{"formula": "V_O containing one H in amorphous In_3Sn_1Zn_2O_x", "xc": "HSE06 (relaxed in HSE06)", "remark": "a learned potential made the glass; not checked against measurements; in r2SCAN it would probably ionise first at some sites", "σ over sites of the lowest single-hop barrier for metal-bonded H to hydroxyl, charge +1 [eV]": 0.56, "standard deviation over sites of the lowest single-hop migration barrier for H moving between metal atoms, charge state +1 [eV]": 0.75}
{"formula": "gas-phase dissociative electron attachment e⁻ + i-Si4H10 → SiH(SiH3)2⁻ + SiH3", "xc": "ωB97M-V//ωB97X-D3(BJ)", "remark": "not checked against measurements", "0 K thermochemical limit for the reaction [eV]": 0.95}
{"formula": "free-standing (110) slab of tetragonal (P42/nmc) Hf0.5Zr0.5O2 with 4 cation layers", "case": "indices w.r.t. 3.6×3.6×5.2 Å cell, alt. Hf/Zr planes, clean, symmetry locked", "xc": "HSE06 on r2SCAN+rVV10 geometries", "remark": "not checked against measurements; keeps its phase only while its symmetry is held; the k-mesh can miss a band edge", "electron affinity measured from the bulk EC to the mean of the two surface vacuum levels [eV]": 3.11}
{"formula": "MoCl5 adsorbed on Mo(110) precovered with 6.2 O per nm²", "case": "1.12 nm² cell", "xc": "rev-vdW-DF2", "remark": "this method missed its lab check on clean surfaces; the layer rearranges into a higher form than its reference, and a lower one may exist; it may split as it lands; an adsorbed state may be short-lived", "E_ads − E_ads(clean surface), positive if weaker [eV]": 1.04}
{"formula": "4% biaxially tensile-strained free-standing ML 2H-WSe2 containing one Cl_Se defect", "xc": "r2SCAN+rVV10+SOC", "remark": "a shallow level, mostly set by the cell's size; depends on the cell's size; such values missed their lab check", "transition level ε(+/0) measured from the VBM [eV]": 0.57, "transition level ε(+/0) measured down from the CBM [eV]": 0.39, "defect level ε(+1/0) with respect to the vacuum level [eV]": -4.69}
{"formula": "gas-phase reaction cyclo[CH2CH2CH2CH2CH2CH2CHCH] → cyclo[CH2CH2CH2CH2CHCHCHCH] + H2", "xc": "transition-state theory on CCSD(T)//PBE0-D3(BJ) with Lindemann falloff", "remark": "the same calculation in ωB97M-V missed its lab check on main-group rates", "log10 of the rate constant in s⁻¹ at 300 °C in 100 Pa of N2": -12.3}
{"formula": "surface reaction cyclo[CH2CH2CH2CHCH]* → cyclo[CH2CH2CHCHCH]* + H* over the Al-terminated (100) plane of RuAl", "xc": "rev-vdW-DF2", "remark": "not checked against measurements", "energy of reaction with all species adsorbed separately [eV]": 0.23}
{"formula": "alpha-Pt2Si", "xc": "RPBE", "remark": "not checked against measurements", "Fermi surface area (both spin channels included) [Å⁻²]": 27.5, "average Fermi velocity [×10⁵ m/s]": 11.3, "Fermi-level DOS per atom [states/(eV atom)]": 0.255}
{"formula": "aqueous Ge(OH)3-SiH3 + HF2⁻ reaction (Ge–Si cleavage, SiGe cluster model)", "case": "3 additional explicit water molecules, 1 M etchant, associative mechanism", "xc": "PBE0-D3(BJ)/SMD//B3LYP-D4", "remark": "this method missed its lab check; ωB97M-V's barriers for Ge and SiGe are far above those from measured etch rates", "ΔG‡ at 25 °C (maximum rise in G from the reactants or any prior minimum) [kJ/mol]": 148.2, "lg(k/s⁻¹) per bond from Eyring theory at 25 °C and c(etchant) = 1 mol/L": -13.2}
{"formula": "gas-phase dissociative electron attachment e⁻ + nBuSH → CH2CH2SH⁻ (as loosely held pieces) + C2H5", "case": "parent molecule: 1-butanethiol", "xc": "ωB97M-V//ωB97X-D3(BJ)", "remark": "not checked against measurements", "0 K thermochemical limit for the reaction [eV]": 1.64}
{"formula": "the gas-phase protolysis MoOCl4 + N2H4 → MoO(NH2NH)Cl3 + HCl", "xc": "PW6B95-D3(BJ)//ωB97X-D3(BJ)", "remark": "the same calculation in ωB97M-V missed its lab check on transition metals' reaction enthalpies", "enthalpy change from reactants to products at 298 K [kJ/mol]": -53.9}
{"formula": "Ga-Zn-O in the amorphous phase (Ga:Zn at. ratio 1:5)", "case": "O atom (bonded to 1 Ga and 3 Zn at 1.88 to 2.17 Å), defect-free quenched configuration #1", "xc": "HSE06 on r2SCAN geometries", "remark": "such values missed their lab check; a learned potential made the glass; the sign means little, as η is near 1", "C_Q(¹⁷O) [MHz]": -2.52}
{"formula": "a 4-layer stack of GaSe in AbbA BccB CaaC AbbA stacking", "case": "sites lettered from the bottom, anions in capitals", "xc": "optB86b-vdW", "remark": "not checked against measurements", "mean on-site electrostatic potential of layer 2 with respect to that of layer 1 (layers labeled from the bottom) [mV]": -12.6, "mean on-site electrostatic potential of layer 3 with respect to that of layer 2 (layers labeled from the bottom) [mV]": -23.4, "mean on-site electrostatic potential of layer 4 with respect to that of layer 3 (layers labeled from the bottom) [mV]": -35.0}
{"formula": "amorphous oxide with a metal composition of In:Ga:Zn = 3:1:1", "case": "O atom (neighbours In at 2.03 Å (which has 4 O), In at 2.11 Å (6 O), In at 2.11 Å (6 O)), quenched structure 3, no defects, broadening of 1 eV, energy axis shifted so the ZnO peak matches experiment", "xc": "r2SCAN with a full core hole", "remark": "such values missed their lab check; a learned potential made the glass", "photon energy at which the O K-edge absorption cross section first reaches 0.25 Mb [eV]": 531.24, "O K-edge absorption centroid position in the 528–548 eV window [eV]": 538.16, "photon energy of the 1st of 3 absorption maxima at the oxygen K edge [eV]": 533.0, "O K-edge XAS peak position (peak 2 of 3) [eV]": 535.4, "oxygen K-edge NEXAFS peak position (3rd peak out of 3) [eV]": 537.6}
{"formula": "reaction Ru(PhEt)(chd)* + O* → Ru(cyclo[CH2CHCHCHCHCH])(PhEt)* + OH* on Ru(0001) precovered with 5.0 O per nm²", "case": "1.59 nm² cell, PhEt: ethylbenzene, chd: 1,3-cyclohexadiene", "xc": "r2SCAN+rVV10//rev-vdW-DF2", "remark": "the same calculation in rev-vdW-DF2 missed its lab check on clean surfaces' barriers", "activation energy relative to the separately adsorbed reactants [eV]": 2.23}
{"formula": "Mo3Al", "sg": "Pm-3n", "case": "O bound to the Mo vacancy, 1 Al and 3 Mo around the oxygen atom", "xc": "PBEsol on rescaled r2SCAN geometries", "remark": "not checked against measurements", "interstitial O–vacancy binding energy without zero-point correction (positive = attractive) [eV]": 2.19, "trapping energy of interstitial oxygen at the vacancy (positive if trapping is favourable, including r2SCAN zero-point energy) [eV]": 2.23}